Compound  System  Method  Remark  IAO atomic charge of oxygen in the electronic ground state [e]
(0001) Al0.25Ga0.75N capped with Al2O3  O atom (bonded to 2 Al at 1.77 Å and 1 Ga at 2.01 Å; 2.3 Å from the defect's centre; 0.9 Å into the amorphous Al2O3 from the interface at the Ga face (0001) of Al0.25Ga0.75N) at interstitial H (charge -1; 0.3 Å into the amorphous Al2O3 from the interface at the Ga face (0001) of Al0.25Ga0.75N) in a stack  HSE06  one small model of the interface; the glass has partly ordered  -0.89
HfO2/SiO2 gate stack on Si0.5Ge0.5(001) biaxially strained to Si  O atom (bonded to 2 Si at 1.61 to 1.63 Å with an angle of 147°; 2.6 Å into the amorphous SiO2 from the Si0.5Ge0.5/SiO2 interface at the channel's lower face) in a stack  HSE06  one small model of the interface; the alloy is an ordered stand-in  -0.92